Simulation summary

| Formula | Space group | Case | Theory | Calculated energy gap [eV] | measured |
|---|---|---|---|---|---|
| Al2Cu2S2TeSe | Cm | lattice fixed to that of Sc2Cu2S2TeSe | DD-RSH-CAM | 1.5 | - |
| Cd2Zn3S2Te3 | R3m | +0.8% biaxial strain in the (0001) plane | HSE06 | 1.0 | - |
| Ta3Nb3As3Sb2P | C2 | -2.25% isotropic strain within the (001) plane | HSE06 | 0.0 | - |
| In4AlP4As | Imm2 | +3% isotropic strain within the (010) plane | r2SCANh | 1.3 | - |
| ordered InSe0.25S0.75 | Cm | +1% equibiaxial strain in (100), other strain components zero | r2SCAN+D3(BJ) | 0.9 | - |
| Ti3RuAl2 | P4/mmm | - | optB86b-vdW | 0.0 | - |
| ordered SrS0.25Se0.75 | Pmmm | - | DD-r2SCANH | 3.9 | - |
| BAlAs2 | Pmm2 | +3% equibiaxial strain in (001), other strain components zero | HSE06 | 0.9 | - |
| YAu2In | Fm-3m | lattice fixed to that of ZrAu2In | HISS | 0.0 | - |
| GaAl2PAs2 | Immm | - | AM05 | 0.0 | - |
| PtGe2 (platinum digermanide) | Pnnm | -1% isotropic strain within the (001) plane | HSE06 | 0.0 | unstrained PtGe2 (Pnnm): band gap = 0 eV (metallic, no gap) |
| W2OF8 | C2/m | +3.6% biaxial strain in the (001) plane | LDA | 0.0 | - |
| LaYRu2Co2B4 | C222 | - | LDA | 0.0 | - |
| two-layer pseudowollastonite (CaSiO3) | C2/c | +1% biaxial strain in the (001) plane | LDA | 4.8 | - |
| AlB3N4 | P-43m | [111] axis strained uniaxially by +3% | HSE06 | 4.9 | - |
| InSBr (indium thiobromide) | C2/m | - | HSE06+D3 | 3.0 | - |